Computed values

When interstitial Cl in a-InGaZnO4 cooled at a rate of 3 K ps⁻¹ (charge -1, as a chloride ion, with Cl bonded to Ga at 2.43 Å, In at 2.60 Å, Zn at 2.71 Å) is calculated with r2SCAN (remark: a learned potential made the glass), the highest harmonic wavenumber of the defect with the host atoms frozen is 257 cm⁻¹ and the net charge on that Cl (Bader partitioning) is -0.68 e.
When F occupying the oxygen site in amorphous 1:2:1 In-Ga-Zn oxide (charge +1, as a fluoride ion, with F bonded to Ga at 1.89 Å, Zn at 2.03 Å) is calculated with r2SCAN (remark: a learned potential made the glass), the highest harmonic wavenumber of the defect with the host atoms frozen is 468 cm⁻¹ and the net charge on that F (Bader partitioning) is -0.79 e.